DFT results

r2SCAN+rVV10 run on ordered ReBr0.5Cl3.5 (space group No. 13) finished: largest local moment = 1.26 μ_B, energy gain of the FM state over the most stable alternative spin configuration = -58 meV per magnetic atom
r2SCAN meta-GGA run on Ni2Pd3 (space group No. 164) finished: largest local moment = 1.11 μ_B, μ_0M_s = 0.00 T, abs(P(EF)) = 0.00 %, energy gain of the FM state over the most stable alternative spin configuration = -6 meV per magnetic atom
r2SCAN+U run on NaFeGa4O8 (space group Pm) finished: largest local moment = 3.92 μ_B, μ_0M_s = 0.00 T, energy gain of the FM state over the most stable alternative spin configuration = -122 meV per magnetic atom
r2SCAN+rVV10 run on FeHfZrS5 (space group C2/m) finished: largest local moment = 3.42 μ_B, energy gain of the FM state over the most stable alternative spin configuration = -68 meV per magnetic atom
r2SCAN meta-GGA run on SrRu2SiBi2 (space group No. 11) (remark: the magnetic order is undecided) finished: largest local moment = 0.29 μ_B, μ_0M_s = 0.00 T, abs(P(EF)) = 0.00 %, energy gain of the FM state over the most stable alternative spin configuration = -2 meV per magnetic atom
r2SCAN meta-GGA run on GeRuO4 (space group P21212) finished: largest local moment = 1.03 μ_B, μ_0M_s = 0.00 T, energy gain of the FM state over the most stable alternative spin configuration = -8 meV per magnetic atom
r2SCAN+rVV10 run on CuAuO(SeO3) (space group No. 2) finished: largest local moment = 0.65 μ_B, μ_0M_s = 0.00 T, energy gain of the FM state over the most stable alternative spin configuration = -13 meV per magnetic atom
r2SCAN+U run on NiPtGeO5 (space group No. 2) finished: largest local moment = 1.68 μ_B, μ_0M_s = 0.00 T, energy gain of the FM state over the most stable alternative spin configuration = -1 meV per magnetic atom